beta-Y$_2$Si$_2$O$_7$, (110) surface plane, 16.1 Å thick film
functional: HSE06@PBE
theoretical band gap: 5.98 eV

trigonal B$_2$NAs (P3m1)
functional: revPBE
theoretical band gap: 0.00 eV

orthorhombic NiAuSn$_8$ (C222), (010) surface plane, 11.6 Å thick film
functional: LDA
theoretical band gap: 0.00 eV

rutile-type ZrO$_2$ (P4$_2$/mnm)
functional: PBEsol
theoretical band gap: 3.57 eV
experiment: ZrO2 (phase not stated): band gap 5.8 eV (gate oxide)

B2 ScAg, (110) surface plane, 4.8 Å thick film
functional: PBEsol
theoretical band gap: 0.00 eV

AuAl, (100)-oriented film, thickness ≈ 13 Å, Sn substituted for the outermost Al
functional: PBE
theoretical band gap: 0.00 eV

GaAs, (110)-oriented film, thickness ≈ 10 Å
functional: HSE06@PBE
theoretical band gap: 1.43 eV

trigonal Ca$_2$NCl (P$\bar{3}$m1), (11$\bar{2}$0) surface plane, 3.6 Å thick film
functional: HSE06@PBE
theoretical band gap: 1.76 eV